First-principles data

compound	space group	case	functional	remark	surface energy σ [J/m²]
Li₄Pd₃Ga(213̄1) surface	R3̄m	-	DFT (r2SCAN)	-	1.0
Sr₇ZnAl₁₂O₂₄Se₂(101̄1) surface	R3m	-	DFT (r2SCAN)	may be polar	1.3
Y4N3S	R-3m	(01-15) surface	DFT (r2SCAN)	-	1.3
indium(I) tetrafluoroborate(011) surface	Pnma	-	r²SCAN+rVV10	-	0.2
InV₂O₅(100) surface	Cmcm	-	DFT (r2SCAN)	-	1.1
Sr3Sc4O9	R3	(02-27) surface	DFT (r2SCAN)	-	1.2
ErZnAsO(103) surface	P4/nmm	-	DFT (r2SCAN)	may be polar	1.0
Ba₂YMoO₆(110) surface	Fm3̄m	-	DFT (r2SCAN)	-	1.3
Sr₅Mn₅O₁₃(120) surface	P4/m	-	r²SCAN+rVV10	-	1.4
orthorhombic perovskite LaTmO₃(100) surface	-	-	DFT (r2SCAN)	-	1.2
Ca₅Ni₂Sb(001) surface	I4/mcm	no spin	DFT-PBEsol	-	0.7
SnTe₅(111̄) surface	C2	-	DFT (r2SCAN)	-	0.1
Ba₈In₆O₁₇(100) surface	C2/m	-	DFT (r2SCAN)	may be polar	0.7
AgV₂O₆(011̄) surface	P1̄	-	DFT (r2SCAN)	-	0.5
Ag8Hg3PdSn4Se16	Cm	(021) surface	r²SCAN+rVV10	-	0.3
ZrFe3Ge2	P63/mmc	(10-13) surface	DFT (r2SCAN)	-	1.7